Within DFT (LDA), Ca₅PdAg₄ (P4/mmm) is found to have a volume of 22.2 Å³ per atom.
Within DFT (LDA), TiIrGe (P6̄m2) is found to have a volume of 14.5 Å³ per atom.
ordered Hg₀.₂Zn₀.₈S₀.₄Se₀.₆ (R3m) (-0.8% (101̄0) biaxial strain) was studied in DFT-PBEsol, where its volume equals 22.1 Å³ per atom.
Within DFT-HSE06, In2SnGeGa2Te6 (Amm2) is found to have a volume of 28.6 Å³ per atom.